DFT results

near-interface V_O, monoclinic HfO2(001) on amorphous SiO2, 6.2 Å from interface 2 in a-SiO2, coordinated by 2 Si / TASK (remark: one site in one model; includes a wider rearrangement of the stack; not converged with the cell's size; the same calculation in HSE06 missed its lab check) / (+2/0) charge transition level above the VBM of monoclinic HfO2 2.42 eV